Computed values

Q: What does DD-r2SCAN give for Be_Si–Ti_Si in 4H-SiC (hk configuration on Si sites, total magnetic moment 1 μ_B for q = -1 and 0 μ_B for q = -2)?
A: The mass-weighted atomic displacement between the relaxed -1 and -2 charge states is 1.19 amu^½ Å and the maximum displacement of any atom between the q = -1 and q = -2 geometries is 0.25 Å.